Simulation summary

formula & symmetry & method & result & observed \\
\hline
orthorhombic Mn₂MoN₃ & Cmcm, orthorhombic & DFT (PBE) & density 7.18 g/cm³; energy above competing phases 2 meV/atom; cohesive energy 5.32 eV/atom; states at Fermi level 0.39 per eV per atom & - \\
cubic LaYIr₄ & F-43m, cubic & DFT (r2SCAN) & density 14.92 g/cm³; cohesive energy 6.89 eV/atom; states at Fermi level 0.40 per eV per atom & - \\
monoclinic NaAlS₂ & C2/c, monoclinic & r2SCAN+rVV10 & density 2.25 g/cm³; energy above competing phases -50 meV/atom; cohesive energy 4.18 eV/atom & - \\
tetragonal RbAuO & I4/mmm, tetragonal & r2SCAN+rVV10 & density 7.08 g/cm³; energy above competing phases -48 meV/atom; cohesive energy 3.43 eV/atom & - \\
LiUOsO6 & P-31c & DFT (r2SCAN) & density 8.52 g/cm³; energy above competing phases 28 meV/atom; cohesive energy 5.84 eV/atom & - \\
monoclinic K₂YBiSe₄ & P2/m, monoclinic & r2SCAN+rVV10 & density 4.91 g/cm³; energy above competing phases 0 meV/atom; cohesive energy 3.94 eV/atom & - \\
Na2SbAsSe4 & Pc & DFT (r2SCAN) & density 4.19 g/cm³; energy above competing phases 7 meV/atom; cohesive energy 2.91 eV/atom & - \\
SrMnAs & P63/mmc & DFT (r2SCAN) & density 4.80 g/cm³; energy above competing phases 259 meV/atom; cohesive energy 3.36 eV/atom; states at Fermi level 0.14 per eV per atom & - \\
tetragonal Li₃Mn₂As₂ & P4mm, tetragonal & DFT (r2SCAN) & density 4.24 g/cm³; cohesive energy 2.99 eV/atom; states at Fermi level 0.05 per eV per atom & - \\
trigonal InTaS₂ & P-3m1, trigonal & r2SCAN+rVV10 & density 7.21 g/cm³; energy above competing phases 55 meV/atom; cohesive energy 5.25 eV/atom; states at Fermi level 0.46 per eV per atom & - \\
Heusler Co₂TiSn & - & DFT (r2SCAN) & density 8.50 g/cm³; energy above competing phases -68 meV/atom; cohesive energy 4.72 eV/atom; states at Fermi level 0.21 per eV per atom & density 8.49 g/cm³ (AlCu2Mn type, X-ray density) \\
cubic CsMnInF₆ & F-43m, cubic & r2SCAN+U & density 4.51 g/cm³; energy above competing phases 41 meV/atom & - \\
tetragonal SrMg₂Ge₂ & I4/mmm, tetragonal & DFT (r2SCAN) & density 4.00 g/cm³; cohesive energy 3.12 eV/atom; states at Fermi level 0.23 per eV per atom & - \\
rhombohedral Na₂Mn₅Sb₄ & R-3m, rhombohedral & DFT (r2SCAN) & density 4.91 g/cm³; energy above competing phases 127 meV/atom; cohesive energy 2.83 eV/atom & - \\
tetragonal K₂CaP₄O₁₂ & I-4, tetragonal & DFT (r2SCAN) & density 2.70 g/cm³; energy above competing phases -7 meV/atom; cohesive energy 5.28 eV/atom & - \\
trigonal Hf₃TaFe₇Be & P3m1, trigonal & DFT (r2SCAN) & density 11.16 g/cm³; energy above competing phases 35 meV/atom; cohesive energy 5.50 eV/atom; states at Fermi level 0.56 per eV per atom & - \\
Rb2K2Au9 & R-3m & DFT (r2SCAN) & density 10.16 g/cm³; energy above competing phases 17 meV/atom; cohesive energy 2.92 eV/atom; states at Fermi level 0.30 per eV per atom & - \\
orthorhombic ZnCoMoCl₇ & Cmc2₁, orthorhombic & DFT (PBE) & density 2.80 g/cm³; energy above competing phases 46 meV/atom; cohesive energy 3.12 eV/atom & - \\
NaV4O5 & Cm & r2SCAN+U & density 4.92 g/cm³; energy above competing phases 48 meV/atom; states at Fermi level 0.17 per eV per atom & - \\
TiV2Cl6 & P-31c & r2SCAN+U+rVV10 & density 3.03 g/cm³ & - \\
orthorhombic LiAgO₂ & Imm2, orthorhombic & DFT (r2SCAN) & density 4.94 g/cm³; cohesive energy 3.36 eV/atom & - \\
monoclinic Ga₅O₆ & P2₁/m, monoclinic & DFT (r2SCAN) & density 5.55 g/cm³; cohesive energy 4.62 eV/atom; states at Fermi level 0.068 per eV per atom & - \\
tetragonal CuNiO₂ & I4₁/amd, tetragonal & DFT (r2SCAN) & density 6.77 g/cm³; energy above competing phases 29 meV/atom; cohesive energy 4.50 eV/atom & - \\
tetragonal UNiSb₂ & P4/nmm, tetragonal & DFT (r2SCAN) & density 10.03 g/cm³; energy above competing phases 28 meV/atom; cohesive energy 4.34 eV/atom; states at Fermi level 0.66 per eV per atom & - \\
CaRu2P2 & I4/mmm & DFT (r2SCAN) & density 6.24 g/cm³; cohesive energy 5.32 eV/atom; states at Fermi level 0.249 per eV per atom & - \\
monoclinic CsTcH₈ & P2₁, monoclinic & DFT (r2SCAN) & density 2.83 g/cm³; energy above competing phases 76 meV/atom; cohesive energy 2.66 eV/atom & - \\
hexagonal Mg₃Rh & P6₃/mmc, hexagonal & DFT (r2SCAN) & density 4.19 g/cm³; energy above competing phases 46 meV/atom; cohesive energy 2.94 eV/atom; states at Fermi level 0.36 per eV per atom & - \\
trigonal HgGeTeO₆ & P312, trigonal & DFT (r2SCAN) & density 7.40 g/cm³; energy above competing phases -31 meV/atom; cohesive energy 3.80 eV/atom & - \\
orthorhombic SrZrMoO₆ & P2₁2₁2, orthorhombic & DFT (PBE) & density 4.81 g/cm³; energy above competing phases 68 meV/atom; cohesive energy 6.44 eV/atom & - \\
tetragonal NaZnSb & P4/nmm, tetragonal & DFT (r2SCAN) & density 4.80 g/cm³; energy above competing phases 9 meV/atom; cohesive energy 2.11 eV/atom & - \\
hexagonal Rh₂SF & P-6m2, hexagonal & DFT (PBE) & density 6.67 g/cm³; energy above competing phases 202 meV/atom; cohesive energy 4.46 eV/atom; states at Fermi level 0.37 per eV per atom & - \\
cubic MgMnHg₂ & Fm-3m, cubic & DFT (r2SCAN) & density 10.38 g/cm³; energy above competing phases 24 meV/atom; cohesive energy 1.56 eV/atom; states at Fermi level 0.31 per eV per atom & - \\